Simulation summary

According to r2SCAN+rVV10//rev-vdW-DF2, the reaction Rh(EtCp)(cod)* + O* → Rh(EtCp)* + cyclo[CH(O)CH2CH2CHCHCH2CH2CH]* on Rh(211) precovered with 7.9 O per nm² (1.78 nm² cell, cod: 1,5-cyclooctadiene) (remark: the same calculation in rev-vdW-DF2 missed its lab check on clean surfaces' barriers; the layer rearranges into a higher form than its reference, and a lower one may exist; the barrier may be too high, as the path starts above the reactants' lowest state; only an estimate, as no saddle converged; the slab's lower magnetic state isn't used) has an energy barrier measured from the isolated adsorbed reactants of 2.51 eV.